Calculated properties

RPBE//r²SCAN+rVV10 predicts that the reaction O-H* + Mg(EtCp)2 → O-Mg(EtCp)* + EtCpH (first ligand exchange) on α-cristobalite SiO2(101) with a single-silanol surface concentration of 4.9 × 10¹⁴ cm⁻² (1.63 nm² supercell) (remark: not checked against measurements; a ligand has slipped in that state) has an adsorption energy E_ads of the reactant (negative = exothermic) of 0.61 eV.